Simulation summary

1. V_O with added S near the a-HfO$_{2}$/a-In$_{2}$O$_{3}$ interface, 2.0 Å into the amorphous HfO2 from interface 1: HSE06 (remark: one site in one model; shallow levels aren't counted; includes a wider rearrangement of the stack; a more oxidized form may be more stable) stable charge with the Fermi level at the VBM of amorphous In2O3 6 e
2. amorphous ternary oxide containing gallium and zinc in a mole ratio of 1 to 2, O atom (bonded to 2 Ga and 1 Zn; 3.05 Å from the defect) at an O vacancy holding one H (charge +1; as H on metal; the missing O was bonded to 1 Ga and 2 Zn; nearest metals Ga at 1.7 Å, Zn at 1.9 Å, Zn at 3.3 Å, Zn at 3.3 Å and Ga at 3.3 Å): r²SCAN (remark: such values missed their lab check; a learned potential made the glass) quadrupole coupling C_Q of ¹⁷O 5.48 MHz, field-gradient asymmetry η 0.62
3. Ta(CH$_{3}$)$_{3}$Cl$_{2}$* → Ta(CH$_{3}$)$_{3}$Cl* + Cl* on the Si-terminated TaSi$_{2}$(10$\bar{1}$2) surface with 6.5 CH$_{3}$/nm² preadsorbed, 1.53 nm² cell: harmonic transition-state theory on r2SCAN+rVV10//rev-vdW-DF2 (remark: the same calculation in rev-vdW-DF2 missed its lab check on clean surfaces' barriers; the saddle has no imaginary mode on a rigid slab; the surface itself rearranges; the layer rearranges into a higher form than its reference, and a lower one may exist; may be too fast, as any rise to the separated fragments isn't counted) log10 of the reaction probability per collision from the gas (300 °C, if the layer doesn't block it) -22.0
4. the gas-phase dissociation RuH(hfac)(CO)2 → RuH(hfac)(CO) + CO, hfac: hexafluoroacetylacetonato: B2GP-PLYP-D3(BJ)//ωB97X-D3(BJ) (remark: not checked against measurements) bond dissociation energy at 0 K 2.60 eV
5. m-hafnium dioxide, hydrogen interstitial adjacent to a substitutional sulfur impurity at the oxygen site ($\mathrm{H_{i}}$–$\mathrm{S_{O}}$), charge 0, spin 1/2, on the O site with 3 Hf at a mean 2.08 Å, about C1 symmetry, nucleus: O with 4 Hf at 2.14 to 2.28 Å, 4.58 Å from the atom with the most spin: r2SCAN on HSE06 geometries (remark: this charge is never the stable one; in a test radical the isotropic part was over 25% off the all-electron value) isotropic ¹⁷O hyperfine coupling a -13.6 MHz, axial ¹⁷O hyperfine coupling b (A∥ = a + 2b) -2.34 MHz
6. short-circuited Cr(110)/Pca2_1-Hf$_{0.5}$Zr$_{0.5}$O$_{2}$(001)/Cr(110) heterostructure, 8 cation planes thick, ordered alloy, bcc Cr strained to fit the film, abrupt single-domain model, polarization counted from cubic fluorite: RPBE on r2SCAN+rVV10 geometries (remark: the same calculation in HSE06 missed its lab check; the electrode is strained by up to 5.4%) electron barrier (interface that the polarization points away from) 1.46 eV, electron barrier (interface that the polarization points toward) 1.76 eV, hole barrier (interface that the polarization points away from) 2.70 eV, hole barrier (interface that the polarization points toward) 2.41 eV
7. gaseous CBr3I, name: tribromoiodomethane: binary-encounter-Bethe (BEB) theory on G0W0 levels//ωB97X-D3(BJ) (remark: this method missed its lab check) peak total electron-impact ionization cross section 20.1 Å²
8. vacancy-compensated Ba-doped Hf$_{0.5}$Zr$_{0.5}$O$_{2}$ in the antipolar Pbca structure, 6.25% Ba on cation sites, 3.12% V_O on O sites, clamped to the polar phase's (001) plane at -2% biaxial strain, in its own lowest orientation, one quasi-random Hf15Zr15Ba2O62 cell: r2SCAN+rVV10 effective coordination number of O 3.2, mean bond length of O 2.133 Å
9. dissociation of adsorbed Si$_{3}$H$_{8}$ into adsorbed SiH$_{3}$SiHSiH$_{3}$ and H on the I-covered, Si-terminated Mo$_{3}$Si(110) surface (5.9 I nm⁻²), 1.35 nm² cell: rev-vdW-DF2 (remark: this method missed its lab check on clean surfaces' barriers; an adsorbate has partly split; the layer rearranges into a higher form than its reference, and a lower one may exist) reverse activation barrier from the separately adsorbed products 0.41 eV
10. SiCl$_{4}$* dissociation to SiCl$_{3}$* and Cl* on the Ni/Si-terminated NiSi(111) surface at a preadsorbed PF$_{3}$ coverage of 2.6 nm⁻², 1.16 nm² cell: r2SCAN+rVV10//rev-vdW-DF2 (remark: the same calculation in rev-vdW-DF2 missed its lab check on clean surfaces' barriers) activation barrier from the adsorbed reactant 0.75 eV, energy of the transition state relative to the gas-phase reactant 0.32 eV, energy of the transition state less that on the clean surface, both relative to the gas 0.15 eV
11. CHC(O)CCHCO* → CHC(O)CCHC* + O* on Ir(100): r2SCAN+rVV10//rev-vdW-DF2 (remark: the same calculation in rev-vdW-DF2 missed its lab check) activation barrier from the adsorbed reactant 1.07 eV
12. the gas-phase ligand exchange Rh(EtCp)(chd) + Al(CH3)3 → Rh(CH3)(chd) + Al(EtCp)(CH3)2, chd: 1,3-cyclohexadiene: PBE0-D3(BJ)//ωB97X-D3(BJ) (remark: not checked against measurements) reaction enthalpy at 298 K 182.2 kJ/mol
13. a-SiO$_{2}$ between two TiN(001) contacts (1.7 extra O/nm²), O atom (bonded to 1 Si at 1.62 Å and 1 Ti at 1.88 Å with an angle of 95°; bonded to the added Ti; 4.0 Å into the amorphous SiO2 from the electrode's outer plane) at Ti on Si's site (2.1 Å into the amorphous SiO2 from the electrode's outer plane) in a stack: LAK ΔSCF on r2SCAN geometries (remark: atoms' shifts narrowly missed their lab check; one small model of the interface) core-level O 1s binding-energy shift (relative to the same atom without the defect) -2.20 eV
14. vacant C site near the interface of SiO$_{2}$ on 4H-SiC(1$\bar{1}$00), 5.6 Å into the 4H-SiC from interface 1, at a site bonded to 4 Si: HISS (remark: one site in one model; shallow levels aren't counted) stable charge with the Fermi level at the CBM of 4H-SiC -2 e
15. bare Si(100), with buckled dimers (p(2×2)), one impact of a neutral 50 eV Ar atom, incident at 55° from the normal, on a line that passes 1.52 Å from Si 0.7 Å below the top and 1.34 Å from Si 1.4 Å below the top, slab at 0 K, at the moment of the greatest force on the projectile: r2SCAN+rVV10 on r2SCAN geometries (remark: not checked against measurements; one trajectory, not a mean) potential energy (relative to the slab at rest and the projectile far away) 22.12 eV
16. a (101) superlattice of rutile TiO2 and HfO2, 3 and 1 cation planes in turn, stress-free, space group P21/c, the ideal rutile cell's axes, single domain at 0 K and fixed strain: LDA (remark: the same calculation in r2SCAN+rVV10 missed its lab check; the rutile cell can't hold a distortion that may lower it; functionals disagree on whether it's polar; undoped rutile TiO2 comes out much too soft) lowest principal static permittivity 93.9, middle principal static permittivity 260, highest principal static permittivity 267
17. amorphous ternary oxide containing gallium and zinc in a mole ratio of 1 to 1, O atom (bonded to 1 Ga and 2 Zn; 3.06 Å from the defect) at interstitial H (charge -1; as H on metal; nearest metals Zn at 1.6 Å, Zn at 1.8 Å, Ga at 2.9 Å, Zn at 3.2 Å and Zn at 3.3 Å): LAK on r2SCAN geometries (remark: such values missed their lab check; a learned potential made the glass; usually not the lowest form at this charge) quadrupole coupling C_Q of ¹⁷O 3.30 MHz
18. monolayer of MoS2, then modified (S replaced by F: 1.4 per nm²), recoil ejection of Mo from the surface, kick along the outward normal to the Mo atom, which has 5 Mo-S and 1 Mo-F bonds to the surface and lies 1.58 Å below the highest atom, 1.40 nm² cell at 0 K: r²SCAN (remark: not checked against measurements) frozen-atom removal energy (to take neutral Mo far away with every atom frozen) 11.69 eV
19. boron nitride (BN) [F$\bar{4}$3m], hydrogen interstitial adjacent to a substitutional magnesium impurity at the boron site ($\mathrm{H_{i}}$–$\mathrm{Mg_{B}}$), charge -1, spin 1/2, about C3v symmetry, nucleus: N with 4 B at 1.54 to 1.61 Å, 1.83 Å from the atom with the most spin, mean of 3 alike: DD-PBE0 on HSE06 geometries (remark: this charge is never the stable one) isotropic ¹⁴N hyperfine coupling a 23.8 MHz, axial ¹⁴N hyperfine coupling b (A∥ = a + 2b) 3.05 MHz, quadrupole coupling eQVzz/h of ¹⁴N 0.24 MHz, net spin on the atom (in its Voronoi cell) 0.053 electrons
20. amorphous ternary oxide containing indium and gallium in a mole ratio of 3 to 1, In atom (bonded to 5 O; 3.85 Å from the defect) at an O vacancy with one H 2.3 Å away (charge -1; as H on metal; the missing O was bonded to 4 In; the metals nearest to the vacant site are Ga at 1.6 Å, In at 2.2 Å, In at 2.3 Å, In at 2.6 Å and In at 3.7 Å): r²SCAN (remark: not checked against measurements; a learned potential made the glass; it may ionize in a larger cell; metals trap two of the electrons, and in HSE06 such forms are almost never as stable as charge +1; without the cell's charged background, about 0.2 eV higher per unit of positive charge; with the core hole its sign may differ) initial-state In 1s binding-energy shift (relative to its element's mean in the defect-free film) 0.54 eV, initial-state In 1s binding-energy shift (relative to the same atom without the defect) 0.41 eV
21. inward transport of fluorine atoms at the (100)-oriented molybdenum surface, the most weakly bound atom of an adsorbed layer of 10.1 F atoms/nm² (8 per cell), with the others left on the surface, from its most stable site on the surface to that up to 2.15 Å deep: RPBE on rescaled rev-vdW-DF2 geometries (remark: not checked against measurements; a lower route may have been missed; the saddle leads to a state with another adatom moved) overall barrier (without zero-point energy) 4.31 eV
22. wurtzite aluminum nitride [P6$_{3}$mc], substitutional zinc impurity at the aluminum site adjacent to a substitutional calcium impurity at the aluminum site ($\mathrm{Zn_{Al}}$–$\mathrm{Ca_{Al}}$), charge 0, spin 1, about C1 symmetry, nucleus: Ca with 5 N at 2.17 to 2.82 Å, part of the defect, 2.23 Å from the atom with the most spin: HSE06 quadrupole coupling eQVzz/h of ⁴³Ca -3.44 MHz, field-gradient asymmetry η 0.49, net spin on the atom (in its Voronoi cell) 0.086 electrons, net s spin on the atom (in its PAW sphere) 0.012 electrons, net p spin on the atom (in its PAW sphere) 0.020 electrons, net d spin on the atom (in its PAW sphere) 0.059 electrons
23. the reaction Zr(N(CH3)2)* + H* → Zr* + HN(CH3)2* on Al-terminated D023-ZrAl3(110): harmonic transition-state theory on r2SCAN+rVV10//rev-vdW-DF2 (remark: the same calculation in rev-vdW-DF2 missed its lab check on barriers) log10 of the forward rate constant in s⁻¹ (200 °C, per site at unit coverages) -11.8, log10 of the forward rate constant in s⁻¹ (300 °C, per site at unit coverages) -7.6, log10 of the forward rate constant in s⁻¹ (400 °C, per site at unit coverages) -4.7, log10 of the backward rate constant in s⁻¹ (300 °C, per site at unit coverages) -0.1
24. amorphous In-Ga-Zn oxide (In:Ga:Zn = 5:1:6), Zn atom (bonded to 4 O; 2.38 Å from the defect) at interstitial H (charge -1; as a hydroxyl; nearest metals Zn at 2.4 Å, Zn at 2.4 Å, In at 2.6 Å, In at 2.7 Å and Ga at 3.1 Å): r²SCAN (remark: such values missed their lab check; a learned potential made the glass; it may ionize in a larger cell; metals trap two of the electrons, and in HSE06 such forms are almost never as stable as charge +1) quadrupole coupling C_Q of ⁶⁷Zn 19.0 MHz, field-gradient asymmetry η 0.51
25. non-crystalline WO$_{3}$, one H2 molecule, at one cell's bottleneck, centred 3.45 Å from the nearest atom of the undisturbed glass, closest contact H to O 3.09 Å, at the transition state: r2SCAN+rVV10 (remark: a learned potential made the glass; its cells are open ones, with large voids; the top is approximate, as no saddle converged) Bader charge of the molecule 0.01 e, bond length in the molecule 0.743 Å, largest displacement of an atom of the glass 0.03 Å, strain energy of the glass 0.00 eV
26. N in a subsurface interstitial site below the Si-terminated (021) surface of C49-TiSi$_{2}$, axes a < c < b, the most weakly bound atom of an adsorbed layer of 9.8 N atoms/nm² (8 per cell), with the others left on the surface, most stable site 2.37 to 4.73 Å deep: rev-vdW-DF2 (remark: the real surface would probably be partly covered by its own adatoms; the layer reconstructs the surface, and other reconstructions may be lower) vibrational frequency of N in the fixed host (lowest of three modes) 394 cm⁻¹, vibrational frequency of N in the fixed host (middle of three modes) 538 cm⁻¹, vibrational frequency of N in the fixed host (highest of three modes) 687 cm⁻¹
27. bare Ru(0001), O atom (bonded to N, and to Ru of the surface) of intact adsorbed Co(CO)3(NO), coverage 0.99 per nm²: RPBE ΔSCF on r2SCAN+rVV10 geometries (remark: not checked against measurements; partly dissociated, with a bond stretched by over 18%) core-level O 1s binding-energy shift (relative to O bonded to N in gaseous Co(CO)3(NO), after adding the adsorbate-free surface's work function) -4.61 eV
28. amorphous indium gallium zinc oxide with an atomic ratio of In:Ga:Zn = 1:2:1, O atom (bonded to 2 In, 1 Ga and 1 Zn; 2.66 Å from the defect) at an O vacancy (charge +2; the missing O was bonded to 1 In and 2 Zn; nearest metals Zn at 2.0 Å, In at 2.0 Å, Zn at 2.1 Å, Ga at 3.5 Å and In at 3.7 Å): r²SCAN (remark: such values missed their lab check; a learned potential made the glass; includes a lasting rearrangement of the glass) quadrupole coupling C_Q of ¹⁷O 2.36 MHz, field-gradient asymmetry η 0.60
29. 4H-silicon carbide, nitrogen interstitial adjacent to a substitutional sulfur impurity at the carbon site ($\mathrm{N_{i}}$–$\mathrm{S_{C}}$), on the hexagonal site of C, net spin 1 μB at charge 0 and 0 μB at charge -1, in a metastable form at charge 0: HSE06 (remark: one charge is never the lowest (negative U)) mass-weighted displacement ΔQ between the charge states (0/-1) 1.16 amu^½ Å, largest displacement of an atom between the charge states (0/-1) 0.09 Å
30. clean (110) facet of RuO$_{2}$, ordered monolayer of the amine C12H27N (R-NH2 → RNH2*, R = dodecyl): BEEF-vdW on rev-vdW-DF2 geometries (remark: not checked against measurements; r2SCAN+rVV10's magnetism here may be an artefact; a small difference, which magnifies errors; at one density or more, without spin, though the layer may be magnetic) reaction energy per added molecule (on going from 2.55 to 3.40 per nm², negative if favourable) -1.4 eV
31. TiTaN$_{2}$ [I4$_{1}$/amd], silver–vacancy pair moving on the nitrogen sublattice, an ordered alloy: PBEsol on r2SCAN geometries (remark: the same calculation in r2SCAN missed its lab check) activation energy of diffusion at a fixed vacancy concentration 2.11 eV
32. (0001)-oriented β-Si$_{3}$N$_{4}$ with surface concentrations of 6.0 × 10¹⁴ NH$_{2}$/cm² and 6.0 × 10¹⁴ NH/cm², C atom (in C4H12N2Si; bonded to 3 H and N; one of 4 alike) of the adsorbed product of the step N-SiH(NMe2)2* + H → N-Si(NMe2)2* + H2 (earlier: SiH(NMe2)3 binds at N-H and loses NMe2 as HNMe2), coverage 0.67 per nm²: r2SCAN ΔSCF on r2SCAN+rVV10 geometries (remark: its lab check passed, but had no case like this; the product may have lower forms) core-level C 1s binding energy (from the vacuum level of the adsorbate-free surface, calibrated to one measured line) 289.98 eV